Simulation summary

We ran VASP (PBEsol) on zinc-doped GaAs with a dopant concentration of 10^20.56 cm⁻³, grown at 1000 °C and anion share 0.7 and found that its log10 concentration at the solubility limit (at./cm³) is 20.94 and its supersaturation Δμ is -0.283 eV. When Li-doped CuAlS2 (10^18.5 cm⁻³) grown at 650 °C with an anion share of 1 and a Cu share of 0.75 is calculated with VASP (PBEsol with hybrid band edges) (remark: a lower limit), the log10 concentration at the solubility limit (at./cm³) is 21.50. We ran VASP (PBEsol with hybrid band edges) on CuAlS2 grown at 950 °C with copper share 1 and anion share 1, incorporating 10% CuGaS2 and 10^20.5 zinc dopant atoms per cm³ and found that its log10 concentration at the solubility limit (at./cm³) is 21.09 and its supersaturation Δμ is -0.149 eV. When lithium-doped ZnTe with a dopant concentration of 10^20.47 cm⁻³, annealed at 450 °C after growth at 1000 °C, an anion share of 0.22 and a hydrogen partial pressure of 10^0 bar is calculated with VASP (PBEsol), the log10 concentration at the solubility limit (at./cm³) is 21.09 and the supersaturation Δμ is -0.0980 eV. We ran VASP (PBEsol with hybrid band edges) on InSe with a GaSe content of 20% and cadmium doping of 10^15 cm⁻³, for a growth temperature of 650 °C and an anion share of 0.78 and found that its log10 concentration at the solubility limit (at./cm³) is 18.16 and its supersaturation Δμ is -0.728 eV. When zinc-doped CuGaSe2 with a dopant concentration of 10^20.7 cm⁻³, grown at 650 °C and a hydrogen partial pressure of 10^0 bar with anion and copper shares of 1 and 0.75 respectively is calculated with VASP (PBEsol) (remark: a lower limit), the log10 concentration at the solubility limit (at./cm³) is 21.50. When magnesium-doped CuAlO2 with a dopant concentration of 10^15.8 cm⁻³, annealed at 500 °C after growth at 500 °C, an anion share of 1, a copper share of 0.5 and a hydrogen partial pressure of 10^−2 bar is calculated with VASP (PBEsol) (remark: hydrogen from H2 or its compound with the anion, whichever gives it the lower chemical potential), the log10 concentration at the solubility limit (at./cm³) is 21.47 and the supersaturation Δμ is -1.14 eV. When lithium-doped Cu2O with a dopant concentration of 10^20.7 cm⁻³, grown at 1060 °C and anion share 1 is calculated with HSE06 defect energies in mass-action equilibrium (remark: a lower limit), the log10 concentration at the solubility limit (at./cm³) is 21.50.